Ca2Ag3AlSn4 in P-4m2, No. 115 by r2SCAN meta-GGA → average volume per atom 24.1 Å^3/atom